Simulation summary

crystal; space group; system; functional; lowest zone-centre optic mode frequency (negative when imaginary) [cm^-1]
HfBaSb₂O₈; P3̄m1; -; SevenNet-0 (machine-learned potential); -67.22
V₂TaSiC₄; P3m1; under biaxial strain of -1% in the (101̄0) plane; PBEsol; 72.53
ordered Cd₀.₂Zn₀.₈Se₀.₈Te₀.₂; Imm2; P = 0.5 GPa; Stillinger-Weber (force field); 49.54
PdZr₈; I4/mmm; using the Ta₈Pd cell parameters; r²SCAN; 13.83